Q: What does vdW-DF2 give for HBr on the bare niobium (110) surface (intact molecule, surface coverage 0.81 nm^-2) (remark: at best metastable, as a reacted form is lower in r2SCAN+rVV10)?
A: The shortest bond from adsorbate Br to surface Nb is 3.10 Å.